Calculated properties

Within HSE03, a Cd dopant on a Nb site in NbS in P-3m1, no. 164 (1/18 substitution) is found to have a density of electronic states g(E) within roughly 0.4 eV on either side of the Fermi level of 0.480 states/eV per atom.
Within HISS, a neutral native Sn interstitial in SrMg2Ag2Sn2 in R-3m, no. 166 (supercell size: 28 atoms) is found to have a density of electronic states g(E) within roughly 0.4 eV on either side of the Fermi level of 0.201 states/eV per atom.
Within hybrid DFT (HSE06), Mn substituting for Mo (15-fold site) in Mo4Ni3 in Cmmm (1 in 16) (remark: doubtful: the cells may be in different spin or electronic states, so their differences needn't come from the stated change) is found to have a density of electronic states g(E) within roughly 0.4 eV on either side of the Fermi level of 0.550 states/eV per atom.
Within vdW-DF3-opt1, ScZrN2 in R-3m, no. 166 is found to have a density of electronic states g(E) within roughly 0.4 eV on either side of the Fermi level of 0.235 states/eV per atom.